formula & space group & case & functional & calculated bandgap energy [eV] & observed \\
\hline
ordered Sc$_{0.2}$Ga$_{0.8}$N & I$\bar{4}$m2 & - & B3PW91 & 3.34 & - \\
Mg$_{2}$AsPS$_{6}$ & R3 & - & DD-PBE0 & 3.28 & - \\
Cu$_{3}$Ni & P6$_{3}$/mmc & - & HISS+SOC & 0.00 & Cu0.75Ni0.25 (alloy, Fm-3m): band gap 0 eV (metallic, no gap) \\
ordered BeSe$_{0.4}$Te$_{0.6}$ & I$\bar{4}$m2 & at 3 GPa & GGA-PBEsol & 1.63 & - \\